Calculated properties

According to PET-OMat-S (machine-learned potential), the (100) surface of epsilon-Cu3Sn [Pmmn] (8.5 Å film) has a γ_surf of 0.96 J/m2.